| Crystal | Symmetry | Theory | DD-r2SCANH minimum direct gap minus fundamental gap [eV] |
|---|---|---|---|
| Nb3MoTe6OF23 | P1 | DD-r2SCANH with spin-orbit coupling | 0.00 |
| zincblende zinc sulphide | #216 | DD-r2SCANH with spin-orbit coupling | 0.00 |
| LiBaMgAlGeN4 | #82 | DD-r2SCANH with spin-orbit coupling | 0.14 |
| Aurivillius-phase Bi2W2O9 | #60 | DD-r2SCANH with spin-orbit coupling | 0.08 |